Ni2AgTa (space group I4/mmm); rMS-RPBEl; atomic volume: 13.6 Å³/atom
ScHfAg4 (space group P4/mmm); DFT-HSE06; atomic volume: 18.7 Å³/atom